Calculated properties

* In2AlBSb4 (Amm2): PET-OMat-S (machine-learned potential) elastic Debye temperature 227.6 K
* Ru2IrSi3 (P4/mmm): DFT-r2SCAN volume 12.7 Å³/atom
* Mg2Cd2HgSeTe4 (Cm): DFT (LDA) mean electron mass 0.07 m_e
* LiCuGa2Se4 (I-4), -0.75% uniaxial strain along [110]: DFT-HSE06 theoretical band gap 2.13 eV
* AlGa2As2Sb (P3m1): SCAN volume 24.9 Å³/atom
* TaIrSn (F-43m): DFT-r2SCAN volume 19.8 Å³/atom
* VMo2CrO6 (R3), at 4 GPa: DFT-r2SCAN volume 9.6 Å³/atom
* Y2ScZrP4 (P2/m): revTPSS (remark: doubtful: it includes the strain energy of another functional's geometry) energy of formation -1.63 eV/atom